Calculated properties

r²SCAN+U gives Ba₈Ni₃Ta₄O₂₄ in R3̄m, No. 166 a density of 7.11 g/cm³ and an energy above competing phases of 25 meV/atom.

DFT-r2SCAN predicts that V₃W₂Re₂Os₂Al in I4/mmm, No. 139 has a density of 15.24 g/cm³, an energy above competing phases of 91 meV/atom, a cohesive energy of 6.80 eV/atom and a states at Fermi level of 0.35 per eV per atom.

r²SCAN+U gives CrAsO3 in Pnma a density of 5.50 g/cm³ and an energy above competing phases of 149 meV/atom.

r²SCAN+U gives Cu(NO₃)₂ in Pbca, No. 61 a density of 2.98 g/cm³ and an energy above competing phases of 13 meV/atom.

r²SCAN+rVV10 gives PdZr5Mo12O48 in P-3 a density of 4.18 g/cm³, an energy above competing phases of 48 meV/atom and a cohesive energy of 6.05 eV/atom.

DFT-r2SCAN predicts that Rb₄MgMoN₄ in I222, No. 23 has a density of 4.12 g/cm³, an energy above competing phases of 76 meV/atom and a cohesive energy of 3.38 eV/atom.

r²SCAN+rVV10 gives KCaAgSnO4 in P21/c a density of 5.19 g/cm³, an energy above competing phases of 3 meV/atom and a cohesive energy of 4.60 eV/atom.

DFT-r2SCAN predicts that NiW₄S₈ in P3̄m1, No. 164 has a density of 7.65 g/cm³, an energy above competing phases of 53 meV/atom and a cohesive energy of 5.41 eV/atom.

DFT-r2SCAN predicts that IrGe in Pnma, No. 62 has a density of 14.07 g/cm³, an energy above competing phases of -15 meV/atom, a cohesive energy of 5.84 eV/atom and a states at Fermi level of 0.52 per eV per atom.

r²SCAN+rVV10 predicts that Sr2PtBi in Fm-3m has a density of 8.33 g/cm³, a cohesive energy of 3.89 eV/atom and a states at Fermi level of 0.781 per eV per atom.

DFT-r2SCAN predicts that Tl₂ReO₅ in P321, No. 150 has a density of 6.83 g/cm³, an energy above competing phases of 64 meV/atom and a cohesive energy of 4.61 eV/atom.

r²SCAN+rVV10 predicts that GaAl5Se6 in C2/m has a density of 3.76 g/cm³, an energy above competing phases of 30 meV/atom and a cohesive energy of 3.96 eV/atom.